As measured, GaAs (F-43m) has a formation enthalpy of -71 kJ/mol, or -0.368 eV/atom (298 K). SC16 GaAs (space group Pa-3) was studied in DFT-r2SCAN, where its enthalpy of formation equals -0.29 eV atom⁻¹. Within DFT (LDA), PbCdSn2SeS3 (space group Cm) (remark: doubtful: it includes the strain energy of another functional's geometry) is found to have an enthalpy of formation of -0.52 eV atom⁻¹. Within DFT-r2SCAN, Cd₅Hg₂Te₇ (space group No. 160) is found to have an enthalpy of formation of -0.46 eV atom⁻¹. BaPtIrSi2 (space group I-4m2) was studied in DFT-PBEsol, where its enthalpy of formation equals -0.76 eV atom⁻¹. Within DFT-PBEsol, Pb₂ZrSnO₆ (space group No. 6) is found to have an enthalpy of formation of -2.03 eV atom⁻¹. CaLaLiSSe2 (space group Cmcm) was studied in PET-MAD-S 1.6 (machine-learned potential), where its enthalpy of formation equals -2.07 eV atom⁻¹. Cu₄MnTe₄ (space group No. 121) was studied in DFT-r2SCAN, where its enthalpy of formation equals -0.19 eV atom⁻¹. Hf₄Se₇Te (space group No. 156) was studied in r²SCAN+SOC (remark: doubtful: it includes the strain energy of another functional's geometry), where its enthalpy of formation equals -1.47 eV atom⁻¹.